| formula | case | theory | remark | Hf 4f7/2 CLS relative to the substrate component [eV] | Hf 4f7/2 initial-state shift vs. the substrate line [eV] | relaxation contribution to the Hf 4f7/2 chemical shift with respect to the substrate peak [eV] |
|---|---|---|---|---|---|---|
| hydroxylated monoclinic HfO2(001), with 7.6 bridging OH per nm² | surface Hf atom (bonded to 6 O, and to F of the adsorbate; 1.1 Å below the adsorbate-free surface's top heavy atom) beside reacted hexafluorobutadiene (turned into C4HF6 (with H from the slab, on Hf and O)), coverage 0.95 per nm² | r2SCAN ΔSCF on r2SCAN+rVV10 geometries | its lab check passed, but had no case like this; other products may be lower; less sure for a transition metal in a compound | -0.19 | -0.36 | 0.17 |